Calculated properties

Within r2SCAN, YSc3In2N6 in Amm2 is found to have a longest In bond length in the first coordination shell of 2.406 Å.

Within HSE06+D3, InSb3S2Te4 in Pm (biaxially strained by +1% in the (001) plane) is found to have a longest In bond length in the first coordination shell of 3.548 Å and an ε_⊥ (normal to the (001) plane) of -1.130 %.